Formula	System	Method	Remark	Result
MoOCl<sub>4</sub>(a) → MoCl<sub>4</sub>(a) + O(a) on Si-terminated Mo<sub>3</sub>Si(110) predosed to a coverage of 17.7 Mo atoms/nm²	surface cell area 1.35 nm²	rev-vdW-DF2	the saddle has no imaginary mode on a rigid slab; a reactant or product has no intact minimum	transition-state Mo–O bond length for the bond being broken 2.93 angstrom; net QTAIM charge on the adsorbate in the transition state -2.32 e; change in forward activation energy on including zero-point energy -0.01 eV
reaction MoO2(acac)2* → MoO2(acac)* + acac* on Mo(110) precovered with 1.1 acac per nm²	1.75 nm² cell, acac: acetylacetonate	rev-vdW-DF2	the barrier may be far too high, as the path may not begin at the reactant's lowest pose; the search may have missed a lower arrangement of the layer	transition-state Mo–O bond length for the bond being broken 2.67 angstrom; modulus of the imaginary harmonic frequency of the transition structure on a rigid slab 15 cm-1; net QTAIM charge on the adsorbate in the transition state -3.22 e; change in forward activation energy on including zero-point energy -0.02 eV